DFT results

Crystal	Case	Theory	Remark	Calculated energy gap change of the dopant-free host with an equal number of excess electrons in a homogeneous neutralizing background [eV]	Shift of the absorption edge to higher energy in the dopant-free host with the same number of extra electrons in jellium [eV]	m*e,opt of the undoped host at matched carrier density with jellium compensation [m₀]	Unscreened plasma frequency of the undoped host with the same number of electrons in a jellium background [eV]
Br-substituted R3m InGaZnO₄ (O-site fraction 1.56%, dopant density 7.7×10²⁰ cm⁻³)	Ga and Zn each in their own layers, supercell of neutral dopants, dopant site with 1 Ga and 3 Zn nearest neighbors, lattice constants from undoped r2SCAN, SOC not included	LAK on r²SCAN geometries	the same calculation in HSE06 missed its lab check	0.010	0.990	0.393	1.64